Calculated properties

[r2SCAN molecular dynamics] bare amorphous InGaZnO4, recoil ejection of O from the surface, kick along the outward normal to the O atom, which has 1 O-Zn and 2 O-Ga bonds to the surface and lies 0.90 Å below the highest atom, 1.16 nm² cell at 0 K, one trajectory after a recoil of 8.014 eV (remark: a learned potential made the glass): atomic-sphere magnetic moment of the O at t = 5.57 fs = 0.00 μ_B, atomic-sphere magnetic moment of the O at t = 11.88 fs = 0.00 μ_B, atomic-sphere magnetic moment of the O at t = 18.79 fs = 0.00 μ_B, atomic-sphere magnetic moment of the O at t = 31.23 fs = 1.28 μ_B, atomic-sphere magnetic moment of the O at t = 47.81 fs = 1.44 μ_B, atomic-sphere magnetic moment of the O at t = 68.81 fs = 1.53 μ_B
[r2SCAN molecular dynamics] fluorinated α-Al2O3(0001) (15.3 bridging F nm⁻²), recoil ejection of O from the surface, 25° off-normal (outward) kick at a random open azimuth to the O with 4 O-Al bonds to the surface, height 2.07 Å below the highest atom, 20.51 eV, one trajectory, 1.37 nm² cell, 0 K: atomic-sphere magnetic moment of the O at t = 4.08 fs = 0.00 μ_B, atomic-sphere magnetic moment of the O at t = 8.01 fs = 0.00 μ_B, atomic-sphere magnetic moment of the O at t = 14.11 fs = 0.38 μ_B, atomic-sphere magnetic moment of the O at t = 23.73 fs = 1.10 μ_B, atomic-sphere magnetic moment of the O at t = 37.56 fs = 1.28 μ_B, atomic-sphere magnetic moment of the O at t = 51.92 fs = 1.30 μ_B